Calculated properties

Task: estimate the DFT (r2SCAN) result for BaRhHf7O16(1-20) (P1) (remark: may be polar).
Answer: E_surf 1.0 J m-2

Q: What does DFT (r2SCAN) give for Hg27AsS26(311) (F-43m)?
A: The E_surf is 0.4 J m-2.

Task: estimate the DFT (PBEsol) result for ScNiP(100) (Pnma) (without spin polarization).
Answer: E_surf 2.1 J m-2

Q: What does DFT (r2SCAN) give for CuZn2GaSe4(100) (I-4)?
A: The E_surf is 0.9 J m-2.

Q: What does DFT (r2SCAN) give for MgTiPt2(102) (P4/mmm)?
A: The E_surf is 1.6 J m-2.

Task: estimate the DFT (r2SCAN) result for MnBe2Si(11-20) (R3m).
Answer: E_surf 1.4 J m-2

Q: What does DFT (r2SCAN) give for the (100) surface of HfTi5N4 (C2/m)?
A: The E_surf is 1.7 J m-2.

Q: What does DFT (r2SCAN) give for the (110) surface of Mg7BeGa16Si8As32 (I-42m)?
A: The E_surf is 0.7 J m-2.